K<sub>2</sub>Ba<sub>2</sub>AsP [P-4m2] / PBEsol / C33 47.71 GPa / C44 9.37 GPa / Voigt-Reuss-Hill Poisson ratio ν<sub>VRH</sub> 0.296 / polycrystalline longitudinal sound velocity 3.454 km s⁻¹ / S-wave velocity of the polycrystalline material 1.858 km s⁻¹ / θ<sub>D</sub> from elastic constants 185.5 K
MoSi<sub>4</sub>C<sub>5</sub> [P3m1] / PBEsol / C33 486.6 GPa / C44 95.68 GPa / Voigt-Reuss-Hill Poisson ratio ν<sub>VRH</sub> 0.259 / polycrystalline longitudinal sound velocity 9.763 km s⁻¹ / S-wave velocity of the polycrystalline material 5.569 km s⁻¹ / θ<sub>D</sub> from elastic constants 833.3 K